Simulation summary

Al2Cd3S5Se [No. 146] by HSE06 => formation energy from the elements -0.9 eV per atom
Pt2SnZrSe8 [No. 1] by OFR2 (remark: doubtful: it includes the strain energy of another functional's geometry) => formation energy from the elements -0.7 eV per atom
NiPdScMg [No. 216] by r2SCAN-L => formation energy from the elements -0.5 eV per atom
ZnLuSbO [No. 129] by mBEEF (remark: doubtful: it includes the strain energy of another functional's geometry) => formation energy from the elements -1.7 eV per atom
Fe3Pt2Co3 [No. 166] by HSE06 => formation energy from the elements -0.4 eV per atom
HfZr2SrBa2O9 [No. 164] by PBEsol => formation energy from the elements -3.4 eV per atom
In4AgCuNi6 [No. 139] by vdW-DF2 => formation energy from the elements 0.1 eV per atom
Al4NiCo5Mo2 [No. 139] by rev-vdW-DF2 (remark: doubtful: it includes the strain energy of another functional's geometry) => formation energy from the elements -0.4 eV per atom
Pt3CrSe8 [No. 12] by r2SCAN+rVV10 => formation energy from the elements -0.5 eV per atom
C14H18Ag2Cl4N2 [C2/m] by SevenNet-l3i5+D3(BJ) (machine-learned potential) (remark: doubtful: it relaxed to a cell whose proportions differ from the given one's by over 8%) => formation energy from the elements -0.2 eV per atom
MoTa2Si2C5 [No. 156], ordered P3m1 structure with 0% unlike-atom pairs by PBEsol => formation energy from the elements 0.1 eV per atom
ZrSiS4 [I41/a] by LDA (remark: doubtful: it includes the strain energy of another functional's geometry) => formation energy from the elements -1.2 eV per atom